DFT results

bare Al(111), ordered monolayer of the alkyne C20H38 (R-C≡CH → RCC* + ½ H2, R = octadecyl) by BEEF-vdW on rev-vdW-DF2 geometries (remark: this kind of calculation missed its lab check) => packing density with the lowest energy per molecule among 3.63, 4.15 and 4.84 3.63 molecules/nm²
GaN (gallium mononitride), Ge–Be defect pair (GeGa–BeGa), charge 0, atom: N with 1 Ge at 1.86 Å, 1 Be at 1.93 Å and 2 Ga at 1.97 Å, 1.9 Å from the defect by PBEsol ΔSCF on r²SCAN geometries (remark: such values missed their lab check) => N 1s core-level binding energy shift from the defect-free crystal 0.13 eV
reaction CuI* + H* → Cu* + HI* on Al-terminated θ-CuAl2(001) precovered with 19.2 H per nm², 1.46 nm² cell by harmonic transition-state theory on r²SCAN+rVV10//rev-vdW-DF2 (remark: the same calculation in rev-vdW-DF2 missed its lab check on clean surfaces' barriers; the layer rearranges into a higher form than its reference, and a lower one may exist; the path's real top is probably higher; only an estimate, as no saddle converged) => log10 k_fwd (s⁻¹ per site, unit coverages) at 200 °C -9.0, log10 k_fwd (s⁻¹ per site, unit coverages) at 300 °C -5.3, log10 k_fwd (s⁻¹ per site, unit coverages) at 400 °C -2.6
amorphous In-Ga-Zn oxide (In:Ga:Zn = 1:3:6), H that isn't a hydroxyl's at an O vacancy holding one H (charge 0; with one electron trapped on metals) by r2SCAN (remark: not checked against measurements; a learned potential made the glass; such forms are almost never the stable ones; some sites may ionize in a larger cell) => average isotropic ¹H hyperfine coupling constant over 28 sites 59 MHz, lowest ¹H A_iso among 28 sites 3.0 MHz, maximum isotropic ¹H hyperfine coupling constant over 28 sites 231 MHz, SD (1σ) of ¹H a_iso over 28 sites 65 MHz, Fermi contact term for ¹H, mean over the 9 sites bonded to 1 Ga and 1 Zn 49 MHz